First-principles data

Crystal; Space group; Case; Method; Remark; Result
copper (Cu); #225; free-standing [110] NW (diameter 0.48 nm), 4 atoms per repeat; RPBE on rescaled r²SCAN geometries; this method missed its lab check on elements' work functions; work function 4.29 eV
Mo(110)-(2×1)-O (0.5 ML, threefold hollow sites) after adsorption of 21.5 F atoms/nm²; -; 1.12 nm² cell; r²SCAN+rVV10; "a rebuilt layer, which a real surface needn't reach; this method missed its lab check on level shifts"; "work function 6.92 eV; change in work function from the unmodified surface 1.74 eV"
MoSi2; I4/mmm; free-standing 0.46 nm diameter [100] nanowire, 4 atoms per repeat, as Mo2Si2; PBEsol on rescaled r²SCAN geometries; this method missed its lab check on elements' work functions; work function 4.20 eV
Al(CH₃) on Co(0001); -; 0.85 nm² cell; rev-vdW-DF2; -; "work function (9.4 per nm²) 4.37 eV; mean Bader charge per adsorbate (9.4 per nm²) 1.04 e; work function (10.6 per nm²) 4.46 eV; mean Bader charge per adsorbate (10.6 per nm²) 0.99 e"
adsorbed layer of Br atoms on Si-terminated Mo₃Si(110); -; 1.35 nm² cell; rev-vdW-DF2; -; "work function (5.9 per nm²) 5.07 eV; mean Bader charge per adsorbate (5.9 per nm²) -0.51 e; work function (7.4 per nm²) 5.41 eV; mean Bader charge per adsorbate (7.4 per nm²) -0.51 e; work function (8.9 per nm²) 5.50 eV; mean Bader charge per adsorbate (8.9 per nm²) -0.49 e"
CH₃ on Ir(211); -; 1.09 nm² cell; rev-vdW-DF2; -; "work function (10.1 per nm²) 4.83 eV; mean Bader charge per adsorbate (10.1 per nm²) -0.14 e; work function (11.0 per nm²) 4.74 eV; mean Bader charge per adsorbate (11.0 per nm²) -0.14 e"
Ta grown pseudomorphically on Zr(0001); -; 2 monolayers; r²SCAN+rVV10; the slab's magnetism may be an artefact; "work function 4.29 eV; shortest distance from the first layer to substrate Zr 2.90 Å; magnitude of the top layer's Hirshfeld spin moment per atom 0.81 μB; top layer's d-band centre relative to the Fermi level 1.19 eV"
layer of atomic oxygen adsorbed on silicon-terminated C49-TiSi₂(021) (cell axes ordered a < c < b); -; 1.36 nm² cell; rev-vdW-DF2; "the surface itself rearranges; lies above a mixture of thinner and denser layers in rev-vdW-DF2"; "work function (9.6 per nm²) 5.09 eV; mean Bader charge per adsorbate (9.6 per nm²) -1.49 e; work function (11.1 per nm²) 5.25 eV; mean Bader charge per adsorbate (11.1 per nm²) -1.49 e"
adsorbed layer of N atoms on Al-terminated Al₃Ti(110); -; 1.4 nm² cell; rev-vdW-DF2; "the surface itself rearranges; may be far too high, as forms that rebuild the surface were set aside"; "work function (12.9 per nm²) 4.16 eV; work function (15.0 per nm²) 4.85 eV"
tantalum metal (Ta); #229; free-standing [111] NW (diameter 0.49 nm), 3 atoms per repeat; DFT (r2SCAN); "this method missed its lab check on elements' work functions; magnetic here, unlike the bulk, perhaps spuriously"; work function 4.03 eV
initially bare Al(110), after adsorbing 4.4 F per nm²; -; 0.90 nm² cell; r²SCAN+rVV10; "a rebuilt layer, which a real surface needn't reach; this method missed its lab check on level shifts"; "work function 4.95 eV; change in work function from the unmodified surface 0.78 eV"
(2×2)-O/Ru(0001) (1/4 ML O, hcp) with an additional 7.9 Cl nm⁻² adsorbed; -; 1.01 nm² cell; rev-vdW-DF2//r²SCAN+rVV10; r2SCAN+rVV10 missed its lab check on level shifts; "work function 6.06 eV; change in work function from the unmodified surface 0.62 eV"
(110) facet of CoAl, Al/Co-terminated, with adsorbed CH₃CH(CH₂)CH₃; -; 0.91 nm² cell; rev-vdW-DF2; a forced packing, past saturation; "work function (6.6 per nm²) 3.90 eV; mean Bader charge per adsorbate (6.6 per nm²) -0.47 e"
EtCp-covered IrAl(110) with Al/Ir termination; -; 1.79 nm² cell; rev-vdW-DF2; a forced packing, past saturation; "work function (4.5 per nm²) 3.99 eV; mean Bader charge per adsorbate (4.5 per nm²) -0.33 e"
an adlayer of MeCp on Si-terminated ZrSi2(021) (axes c < a < b); -; 0.92 nm² cell; rev-vdW-DF2; -; "work function (1.1 per nm²) 4.30 eV; mean Bader charge per adsorbate (1.1 per nm²) -0.64 e; work function (2.2 per nm²) 3.81 eV; mean Bader charge per adsorbate (2.2 per nm²) -0.64 e; work function (3.3 per nm²) 3.85 eV; mean Bader charge per adsorbate (3.3 per nm²) -0.62 e"
adlayer of Cp on Si-terminated tetragonal WSi2(112); -; 1.24 nm² cell; rev-vdW-DF2; -; "work function (3.2 per nm²) 4.46 eV; mean Bader charge per adsorbate (3.2 per nm²) -0.60 e; work function (4.0 per nm²) 4.50 eV; mean Bader charge per adsorbate (4.0 per nm²) -0.62 e; work function (4.8 per nm²) 4.38 eV; mean Bader charge per adsorbate (4.8 per nm²) -0.62 e"
overlayer of (CH₃)₃CN on Si-terminated TaSi₂(101̄2); -; 2.04 nm² cell; rev-vdW-DF2; -; "work function (2.0 per nm²) 3.96 eV; mean Bader charge per adsorbate (2.0 per nm²) -1.26 e; work function (2.5 per nm²) 3.72 eV; mean Bader charge per adsorbate (2.5 per nm²) -1.36 e; work function (2.9 per nm²) 3.53 eV; mean Bader charge per adsorbate (2.9 per nm²) -1.39 e"
ruthenium monoaluminide (RuAl); #221; freestanding (110) thin film (t = 1.9 nm), 9 atomic layers, with 7.9 O atoms/nm² adsorbed in an ordered layer on the top face; PBEsol on rescaled r²SCAN geometries; this method missed its lab check on elements' work functions; work function (mean of the top and bottom faces) 5.28 eV
niobium metal (Nb); #229; freestanding (111) thin film (t = 1.15 nm), 12 atomic layers; PBEsol on rescaled r²SCAN geometries; this method missed its lab check on elements' work functions; work function 3.93 eV
one Na atom on a free-standing pristine TaS₂ monolayer with the trigonal prismatic 1H structure; -; where it lands, in a periodic sheet of 48 atoms; rev-vdW-DF2; -; work function (on the atom's side) 4.93 eV
Ta grown pseudomorphically on Re(0001); -; 3 monolayers; r²SCAN+rVV10; -; "work function 5.42 eV; shortest distance from the first layer to substrate Re 2.78 Å; Bader charge per atom of the first layer 0.27 e; magnitude of the top layer's Hirshfeld spin moment per atom 0.00 μB; top layer's d-band centre relative to the Fermi level 1.08 eV"
pseudomorphic Cu on Fe(100); -; 3 monolayers; r²SCAN+rVV10; -; "work function 4.49 eV; shortest distance from the first layer to substrate Fe 2.49 Å; Bader charge per atom of the first layer -0.18 e; magnitude of the top layer's Hirshfeld spin moment per atom 0.05 μB; top layer's d-band centre relative to the Fermi level -2.26 eV"
PtSi; Pnma; free-standing 0.74 nm diameter [100] nanowire, 16 atoms per repeat, as Pt8Si8; RPBE on rescaled r²SCAN geometries; "this method missed its lab check on elements' work functions; partly reconstructed from the ideal cut; counted from a Fermi level inside its gap"; work function 4.66 eV
Rh; Fm-3m; free-standing 0.76 nm thick (100) film, 4 atomic layers; RPBE on rescaled r²SCAN geometries; this method missed its lab check on elements' work functions; work function 4.90 eV
overlayer of C₆H₆ on Si-terminated Mo₅Si₃(110); -; 1.68 nm² cell; rev-vdW-DF2; -; "work function (4.2 per nm²) 4.27 eV; mean Bader charge per adsorbate (4.2 per nm²) -0.21 e"
overlayer of OH on Si-terminated CoSi₂(111); -; 1.12 nm² cell; rev-vdW-DF2; "the surface itself rearranges; lies above a mixture of thinner and denser layers in rev-vdW-DF2; may be far too high, as forms that rebuild the surface were set aside"; "work function (16.1 per nm²) 4.46 eV; mean Bader charge per adsorbate (16.1 per nm²) -0.79 e"
nickel monoaluminide (NiAl); #221; freestanding (110) thin film (t = 4.05 nm), 20 atomic layers; PBEsol on rescaled r²SCAN geometries; this method missed its lab check on elements' work functions; work function 4.84 eV
Rh grown pseudomorphically on Ru(0001); -; 3 monolayers; r²SCAN+rVV10; -; "work function 5.21 eV; shortest distance from the first layer to substrate Ru 2.66 Å; Bader charge per atom of the first layer -0.06 e; magnitude of the top layer's Hirshfeld spin moment per atom 0.48 μB; top layer's d-band centre relative to the Fermi level -1.91 eV"
layer of CN adsorbed on the nitrogen-terminated (101̄1) face of epsilon-TaN; -; 1.12 nm² cell; rev-vdW-DF2; -; "work function (10.7 per nm²) 7.70 eV; mean Bader charge per adsorbate (10.7 per nm²) -0.46 e"
free-standing pristine monolayer 1H-TaS2; -; -; rev-vdW-DF2; -; work function 6.12 eV
Ta grown pseudomorphically on Mg(0001); -; 1 monolayer; r²SCAN+rVV10; -; "work function 4.77 eV; shortest distance from the first layer to substrate Mg 2.98 Å; magnitude of the top layer's Hirshfeld spin moment per atom 1.37 μB; top layer's d-band centre relative to the Fermi level 0.80 eV"
atomic titanium overlayer on the silicon-terminated (210) face of TiSi (unit cell with b < c < a); -; 0.97 nm² cell; rev-vdW-DF2; "lies above a mixture of thinner and denser layers in rev-vdW-DF2; the program warned about an electronic state"; "work function (12.3 per nm²) 4.25 eV; mean Bader charge per adsorbate (12.3 per nm²) 0.27 e"